## trigonal AgCu2Pd3 (space group P-3m1)
r²SCAN results
formation energy from the elements: -0.08 eV/atom